## tetragonal rutile SnO$_2$, gallium on the tin site (Ga$_\text{Sn}$), charge +1, spin 1, about C2v symmetry, nucleus: Sn with 6 O at 2.06 to 2.07 Å, 4.68 Å from the atom with the most spin, mean of 2 alike
DFT-HSE06 results
remark: the isotropic part lacks core polarization
¹¹⁹Sn isotropic hyperfine parameter: 6.41 MHz
axial hyperfine parameter b(¹¹⁹Sn) in A∥ = a + 2b: 0.15 MHz